DFT results

When the (10-10) surface of RuRh2Pd (space group R-3m) (7.7 Å film) is calculated with r2SCAN meta-GGA, the surface energy is 2.5 J/m².
When Bi substituting for Ge (site 2 of 3) in BaSrGe3 (space group C2/c) (1 in 18) is calculated with DFT (PBEsol), the density of states within about 0.4 eV of the Fermi level is 0.464 states/eV per atom.
We ran r²SCAN+D3(BJ) on neutral antisite tin on the sulfur sublattice in TaSnSSe3 (space group P3m1) (24-site supercell) and found that its density of states within about 0.4 eV of the Fermi level is 0.334 states/eV per atom.
We ran rev-vdW-DF2 on zirconium on the vanadium site (site 3 of 5) in V9Mo2 (space group C2/m) (11.1% Zr substitution) and found that its density of states within about 0.4 eV of the Fermi level is 1.346 states/eV per atom.
When Ta6MoW4Co (space group Imm2) is calculated with PET-OMat-S (machine-learned potential), the bulk modulus is 228 GPa.
We ran HSEsol on a Fe13Si2(100) slab (space group C2/m) (11.3 Å thin film) and found that its computed band gap is 0.0 eV.
When Fr2BiF6 (space group P-3m1) is calculated with r2SCAN meta-GGA (remark: doubtful: the average over energy may be far from the value at the Fermi level itself, and can even change the other way), the density of states within about 0.2 eV of the Fermi level is 0.584 states/eV per atom.
When VCo4Ga3 (space group I4/mmm) is calculated with DFT (PBEsol) (remark: without LO-TO splitting), the top optical phonon is 283 cm⁻¹.